We ran DFT (r2SCAN) on PuAc3Cs3O8 (space group R-3m) and found that its net moment is 0.00 μB per atom.
When Na2CaPuCl8 (space group P2/m) is calculated with r2SCAN+rVV10, the net moment is 0.33 μB per atom.
We ran r2SCAN+U on VLiNa2F6 (space group P21/c) and found that its net moment is 0.20 μB per atom.
We ran r2SCAN+U+rVV10 on KLiCo2Cl6 (space group C2/c) and found that its net moment is 0.00 μB per atom.
When PuNH (space group F-43m) is calculated with DFT (r2SCAN), the net moment is 1.33 μB per atom.
We ran DFT (r2SCAN) on Ti6RuGa3 (space group P21/m) and found that its net moment is 0.00 μB per atom.
We ran DFT (r2SCAN) on CuTlBr2F (space group P4/mmm) and found that its net moment is 0.00 μB per atom.
We ran DFT (r2SCAN) on GaNi14Hf (space group P4/mmm) and found that its net moment is 0.46 μB per atom.